Calculated properties

| Crystal | Space group | System | Method | Remark | Result |
|---|---|---|---|---|---|
| Si(110), with one H on each top Si atom | - | reaction Si-H* + MoO2Cl2 → Si-Cl* + MoHO2Cl, 1.25 nm² cell | r²SCAN+rVV10 | this method missed its lab check on barriers | activation barrier from the adsorbed state 1.34 eV; transition-state energy relative to the separated reactants 0.99 eV |
| amorphous gallium zinc oxide with an atomic Ga:Zn ratio of 1:5 | - | O atom (bonded to 1 Ga and 3 Zn; 3.68 Å from the defect) at interstitial H (charge +1; as a hydroxyl; nearest metals Zn at 2.4 Å, Zn at 2.4 Å, Zn at 2.6 Å, Zn at 2.8 Å and Zn at 2.8 Å) | r²SCAN | such values missed their lab check; a learned potential made the glass; includes a lasting rearrangement of the glass | C_Q (e²qQ/h) of ¹⁷O 3.25 MHz; asymmetry parameter η of the electric field gradient tensor 0.29 |
| bare Mo(110) surface | - | trimethylindium adsorbed on a full inhibitor layer of (dimethylamino)trimethylsilane (bound by SiMe3(NMe2) → SiC5H14N* + ½ H2; 2.0 per nm²), less one molecule per cell,, simulation cell cross-section 1.54 nm² | transition-state theory on r²SCAN+rVV10 | not checked against measurements; with estimated vibrations | Ea(molecular desorption, 250 °C) in the Arrhenius rate law 0.61 eV; log10(ν_des / s⁻¹) for desorption of the intact molecule at 250 °C 16.3; decadic logarithm of the molecular desorption rate constant in s⁻¹ at 150 °C 9.0; decadic logarithm of the molecular desorption rate constant in s⁻¹ at 250 °C 10.4; decadic logarithm of the molecular desorption rate constant in s⁻¹ at 350 °C 11.3 |
| gas-phase reaction SiH2(NMe2)2 → SiH(NMe2) + HNMe2 | - | - | transition-state theory on CCSD(T)//PBE0-D3(BJ) | not checked against measurements | decadic logarithm of k∞ in s⁻¹ at a temperature of 200 °C -18.0; decadic logarithm of k∞ in s⁻¹ at a temperature of 300 °C -12.5; decadic logarithm of k∞ in s⁻¹ at a temperature of 400 °C -8.6 |
| Nb(110) with 0.8 Cl per nm² on its terrace | - | etch step *NbCl + *Cl → NbCl2(g) (the Nb is an adatom, and takes Cl from the terrace), 1.23 nm² cell | r²SCAN+rVV10 | - | r(Nb-Cl) at the TS, bond formed 3.47 Å; Nb-Cl distance at the transition state, a bond that the reaction breaks, shorter of two 2.53 Å; Nb-Cl distance at the transition state, a bond that the reaction breaks, longer of two 3.52 Å; lower bound for the TS imaginary mode (magnitude) 94 cm^-1 |
| InTaSe2 | P-6m2 | structure optimized with r2SCAN | GGA-PBEsol | the lattice has imaginary phonons at 295 K in one or more functionals | ballistic conductance per unit area across the (0001) plane 0.232 ×10¹⁵ S/m²; ballistic conductance per unit area across the (10-10) plane 0.335 ×10¹⁵ S/m²; ballistic conductance per unit area across the (11-20) plane 0.335 ×10¹⁵ S/m²; ballistic conductance per unit area across the (10-11) plane 0.342 ×10¹⁵ S/m² |
| a 2-atom Pt cluster on bare TiN(100) | - | lowest heaped or upright form | r²SCAN+rVV10 | - | smallest Pt-Pt separation within the cluster 2.32 Å; distance to the nearest surface N atom 2.00 Å; net Bader charge of the cluster -0.89 e; ms of the cluster (Hirshfeld, net) 0.0 μ_B; cluster adhesion energy referenced to the unrelaxed gas-phase cluster in its supported shape (positive means bound) 4.79 eV |
| baddeleyite-type hafnium oxide | - | Li dopant on a Hf site, μ_tot(q = +2) = 3 μB, μ_tot(q = +1) = 2 μB | HISS | the same atoms are lower as another defect; the spin is unsure; from an extrapolated curve; such values missed their lab check | ΔE_rel at q = +2, initial geometry q = +1 1.33 eV; S (q = +2, from the q = +1 geometry) 42 |
| bulk solid phase of NiF2 | P42/mnm | etch reaction NiF2(s) + HCl(g) → NiFCl(g) + HF(g) | rev-vdW-DF2//r²SCAN+rVV10 | only r2SCAN+rVV10 has a lab check's verdict | overall reaction energy per atom removed 1.90 eV |
| second intermediate in the aqueous cleavage of the Si-H bond of Si(GeH3)F2-H (a cluster model of SiGe) by HF2⁻ | - | 3 further explicit waters, etchant at 1 mol/L, associative path; at this point: adduct | ωB97M-V/SMD//B3LYP-D4 | - | Wiberg bond order (WBO) of the silicon–hydrogen bond to the leaving group 0.78; IAO partial charge of the central Si 1.48 e; IAO-derived partial atomic charge on the H being displaced -0.30 e |
| the Σ33 (225)[1-10] symmetric tilt grain boundary in rock-salt MgO | - | - | r²SCAN | not checked against measurements | ideal work of separation 2.31 J/m² |
| reaction Mg(CF3)2(g) + e⁻ → Mg(CF3)(g) + CF3⁺(g) + 2e⁻ | - | - | r²SCAN-D4//ωB97X-D3(BJ) | not checked against measurements | thermochemical threshold Eth(0 K) 11.57 eV |
| in-layer N interstitial defect in free-standing ML 2H-MoS2 | - | - | dielectric-dependent range-separated hybrid r²SCAN | the same atoms are lower as another defect; such values missed their lab check | E(+/0) - E_VBM 0.41 eV; E_CBM - E(+/0) 2.34 eV; vacuum-referenced (+1/0) charge transition level -6.25 eV; E(0/-) - E_VBM 1.96 eV; E_CBM - E(0/-) 0.79 eV; vacuum-referenced (0/-1) charge transition level -4.70 eV |
| H-decorated O vacancy near the interface of amorphous SiO2 on amorphous InGaZnO4 | - | depth in a-InGaZnO4 = 2.2 Å, relative to interface 1 | r²SCAN | one site in one model; the passivant doesn't stay bonded at the defect; not checked against measurements | binding energy of H relative to a free H atom (positive if bound), charge state +1 before and after binding 3.61 eV |
| bare W(110) surface | - | Si2Cl6 adsorbed on a full inhibitor layer of (dimethylamino)trimethylsilane (bound by SiMe3(NMe2) → SiC5H14N* + ½ H2; 2.0 per nm²), lateral cell area 1.48 nm², under 10 Pa of gas | transition-state theory on optB88-vdW//r²SCAN+rVV10 | not checked against measurements; it binds more strongly between the inhibitors; with estimated vibrations | log10 of the equilibrium fractional coverage of the molecular (non-dissociated) precursor state at 400 °C, ignoring its reactions -8.8 |
| F on O's site in amorphous InGaZnO4 | - | at an O site originally bonded to Zn at 1.96 Å, In at 2.03 Å, In at 2.08 Å | HSE06 (relaxed in HSE06) | a learned potential made the glass; not checked against measurements; one site in one model; the ion has left its site, so it's more like an interstitial near a neutral vacancy; includes a lasting rearrangement of the glass | E_CBM - E(+/-) 0.00 eV |
| 2H-aluminum nitride | - | missing N atom, charge +3, atom: Al with 4 N at 1.83 to 2.20 Å and 3 Al at 2.64 Å, 2.6 Å from the defect | r²SCAN | - | Al Bader charge q (ground state) 2.37 e; Δq_Bader(Al) relative to the pristine bulk -0.03 e |
| alpha-quartz silica | - | N dopant on an O site paired with a Mg dopant on a Si site, charge +1, spin 1, about C1 symmetry, nucleus: O with 1 N at 1.25 Å and 1 Si at 1.83 Å, 1.25 Å from the atom with the most spin | HSE | - | ¹⁷O principal hyperfine coupling constant (smallest in magnitude) 16.8 MHz; principal component of A(¹⁷O) with the second-largest magnitude -46.6 MHz; ¹⁷O principal hyperfine coupling constant (largest in magnitude) -51.5 MHz; core contribution to the ¹⁷O Fermi contact term 34.8 MHz |
| dissociation of adsorbed SiH3N(CH3)2 into adsorbed SiH2N(CH3)2 and H on Si/Ti-terminated C54 TiSi2(131) (a < b < c setting) | - | - | harmonic transition-state theory on optB88-vdW//rev-vdW-DF2 | the same calculation in rev-vdW-DF2 missed its lab check on barriers | log₁₀ of the forward rate constant kf (s⁻¹) at 200 °C 13.0; log₁₀ of the forward rate constant kf (s⁻¹) at 300 °C 13.1; log₁₀ of the forward rate constant kf (s⁻¹) at 400 °C 13.1; log10 of the site-normalized backward rate constant in s⁻¹ at unit coverages, 300 °C 7.6; log10 of the reaction probability per gas-surface collision at 300 °C 0.0 |
| gas-phase reaction AlH3(NMe3) → AlH3 + NMe3 | - | - | ωB97M-V//PBE0-D3(BJ) | this method missed its lab check | bond dissociation enthalpy (BDE) at 298 K 136.2 kJ mol⁻¹; reaction free energy at 298 K and 1 bar 91 kJ mol⁻¹; reaction free energy at 500 K and 1 bar 61 kJ mol⁻¹; reaction free energy at 700 K and 1 bar 32 kJ mol⁻¹ |
| gaseous TiF4(thf) | - | name: tetrafluoro(tetrahydrofuran)titanium | ωB97M-V without VV10//ωB97X-D3(BJ) | not checked against measurements | mean electronic polarisability at zero frequency 12.5 Å³ |
| perovskite SrZrO3 | - | (111) film at -2% biaxial strain, space group P21/c, pseudocubic axes a ≤ b ≤ c, single domain at 0 K and fixed strain | r²SCAN+rVV10 with PBEsol's Born charges and ε∞ | not checked against measurements | lowest principal static dielectric constant 27.4; intermediate principal static dielectric constant 28.4; largest eigenvalue of the static dielectric tensor 33.5 |
| amorphous indium zinc oxide with an atomic In:Zn ratio of 1:3 | - | O atom (bonded to 3 Zn; 3.74 Å from the defect) at an O vacancy (charge +2; the missing O was bonded to 1 In and 3 Zn; nearest metals Zn at 1.9 Å, In at 2.6 Å, Zn at 2.7 Å, Zn at 2.7 Å and Zn at 3.1 Å) | HSE06 on r²SCAN geometries | such values missed their lab check; a learned potential made the glass | C_Q (e²qQ/h) of ¹⁷O 4.02 MHz |
| a free-standing (111) film of 2 cation layers cut from monoclinic (P21/c) ZrO2 | - | with 4 H2O taken up on each face per 49 Å² cell | r²SCAN+rVV10 | not checked against measurements | relative energy (references: bulk monoclinic P21/c and free H2O, 0 K) -134.6 meV per cation |
| KHg2-type SrAl2 | - | at the r2SCAN equilibrium geometry, lattice constants ordered a < c < b | r²SCAN + spin-orbit coupling + Boltzmann transport with a constant mean free path | the same calculation in r2SCAN missed its lab check; a component's sign depends on the scattering that is assumed; so anisotropic that a polycrystal's value can lie far from the mean | ordinary low-field Hall coefficient RH for B ∥ a at 295 K (negative for electrons) -5.89 ×10⁻¹⁰ m³/C; low-field Hall coefficient R0 for H ∥ b at T = 295 K 12.1 ×10⁻¹⁰ m³/C; 295 K low-field ordinary Hall coefficient (B along c, electrons negative, holes positive) 5.57 ×10⁻¹⁰ m³/C; direction-averaged initial slope dρ_H/dB of the ordinary Hall resistivity at 295 K (negative if electron-like) 3.92 ×10⁻¹⁰ m³/C |
| SiGe | F-43m | PKA on the Ge sublattice, bonded to 4 Si, 144-atom cell at 0 K | r²SCAN molecular dynamics | not checked against measurements | mean threshold displacement energy (for any lasting damage, over 6 random directions) 19.3 eV; lowest threshold displacement energy (for any lasting damage, of 10 directions tried) 11.4 eV; mean threshold displacement energy (for a Frenkel pair, not necessarily of the struck atom, over 6 random directions) 24.8 eV; lowest threshold displacement energy (for a Frenkel pair, not necessarily of the struck atom, of 10 directions tried) 11.4 eV |
| CHBr⁺ formation from gaseous CHBr2⁺ by neutral loss of Br | - | - | ωB97M-V//ωB97X-D3(BJ) | not checked against measurements | E_diss at 0 K 3.85 eV |
| reaction Ir(EtCp)* + H* → Ir* + EtCpH* on Si-terminated IrSi(011) (axes b < a < c) | - | EtCpH: 1-ethylcyclopentadiene | r²SCAN+rVV10//rev-vdW-DF2 | this method puts whole depositions too far uphill | energy change of the surface reaction, each species adsorbed on its own 1.41 eV |
| Ru(0001)-(2×2) with 0.25 ML of O in hcp sites | - | Al atom (bonded to 2 C and Cl, and to O of the surface) of intact adsorbed AlMe2Cl, θ = 0.99 nm⁻² | RPBE ΔSCF on r²SCAN+rVV10 geometries | its lab check passed, but had no case like this; its calibration, in a metal, may not carry over | Fermi-referenced Al 2p3/2 XPS binding energy calibrated to a single measured peak 72.92 eV |
| BuSH adsorbed on bare CoSi2(111), ending in a Si-Co-Si trilayer | - | coverage 0.91 per nm², intact | vdW-DF2 | not checked against measurements | binding energy to the surface (negative if bound) -0.49 eV |
| prereaction complex for the ligand exchange NbI5(g) + AlH(CH3)2(g) → NbHI4(g) + Al(CH3)2I(g) | - | multiplicity = 1 | r²SCAN-D4//ωB97X-D3(BJ) | not checked against measurements | enthalpy change from the free reactants at 298 K -29.7 kJ mol⁻¹ |
| one Cr atom on substrate-free monolayer 1H-MoS2 with a Mo-centred vacancy including three of its first-shell S atoms (cut from the top face) | - | landing site for approach from below | r²SCAN+rVV10 | this method missed its lab check | height above the mid-plane of the sheet -0.37 Å |